First-principles data

CaAg4Al8 (space group I4/mmm)
functional: r2SCAN meta-GGA
colour parameter L*: 86
a* coordinate in CIELAB color space: 0.00
CIELAB b* (+ yellow, − blue): -3
colour coordinate C* (CIELAB): 3

Ba3YAl8 (space group R3m)
functional: r2SCAN meta-GGA
colour parameter L*: 81
a* coordinate in CIELAB color space: 0.00
CIELAB b* (+ yellow, − blue): 2
colour coordinate C* (CIELAB): 2

TaZn2Al (space group P4/mmm)
functional: r2SCAN meta-GGA
colour parameter L*: 75
a* coordinate in CIELAB color space: -1
CIELAB b* (+ yellow, − blue): -2
colour coordinate C* (CIELAB): 2

Sn₃Pd₂IrY₃ (space group P-62m, hexagonal)
functional: r2SCAN meta-GGA
colour parameter L*: 74
a* coordinate in CIELAB color space: -1
CIELAB b* (+ yellow, − blue): 3
colour coordinate C* (CIELAB): 3

Ga₂Cu₂Mg₇ (space group C2/m, monoclinic)
functional: r2SCAN meta-GGA
colour parameter L*: 92
a* coordinate in CIELAB color space: 0.00
CIELAB b* (+ yellow, − blue): 1
colour coordinate C* (CIELAB): 1

Pd6Pt2Sn (space group C2/m)
functional: r2SCAN meta-GGA
colour parameter L*: 85
a* coordinate in CIELAB color space: 1
CIELAB b* (+ yellow, − blue): 5
colour coordinate C* (CIELAB): 5

SnPtSm (space group Pnma, orthorhombic)
functional: r2SCAN meta-GGA
colour parameter L*: 71
a* coordinate in CIELAB color space: 5
CIELAB b* (+ yellow, − blue): 2
colour coordinate C* (CIELAB): 5

AuPt₂Sr₂ (space group Immm, orthorhombic)
functional: r2SCAN meta-GGA
colour parameter L*: 72
a* coordinate in CIELAB color space: 1
CIELAB b* (+ yellow, − blue): 7
colour coordinate C* (CIELAB): 7

Mn₅Ge (space group Cmmm, orthorhombic)
functional: r2SCAN meta-GGA
colour parameter L*: 76
a* coordinate in CIELAB color space: -2
CIELAB b* (+ yellow, − blue): 2
colour coordinate C* (CIELAB): 3

Mg4Co7Sb6 (space group Im-3m)
functional: r2SCAN meta-GGA
colour parameter L*: 76
a* coordinate in CIELAB color space: 0.00
CIELAB b* (+ yellow, − blue): 2
colour coordinate C* (CIELAB): 2

ScSrGe (space group P4/nmm, tetragonal)
functional: r2SCAN meta-GGA
colour parameter L*: 72
a* coordinate in CIELAB color space: 0.00
CIELAB b* (+ yellow, − blue): 4
colour coordinate C* (CIELAB): 4

GaAgLa (space group C2/m, monoclinic)
functional: r2SCAN meta-GGA
colour parameter L*: 79
a* coordinate in CIELAB color space: -1
CIELAB b* (+ yellow, − blue): 6
colour coordinate C* (CIELAB): 6

CdAu₂Ce (space group Fm-3m, cubic)
functional: r2SCAN meta-GGA
colour parameter L*: 77
a* coordinate in CIELAB color space: -3
CIELAB b* (+ yellow, − blue): 11
colour coordinate C* (CIELAB): 11

Rh₂LiSi₂ (space group P4/mbm, tetragonal)
functional: r2SCAN meta-GGA
colour parameter L*: 73
a* coordinate in CIELAB color space: -2
CIELAB b* (+ yellow, − blue): -3
colour coordinate C* (CIELAB): 4

Zn₉Ru₂La₃ (space group Immm, orthorhombic)
functional: r2SCAN meta-GGA
colour parameter L*: 83
a* coordinate in CIELAB color space: -1
CIELAB b* (+ yellow, − blue): 6
colour coordinate C* (CIELAB): 6

Ti4AlCO2 (space group P63/mmc)
functional: r2SCAN meta-GGA
colour parameter L*: 78
a* coordinate in CIELAB color space: 2
CIELAB b* (+ yellow, − blue): 5
colour coordinate C* (CIELAB): 5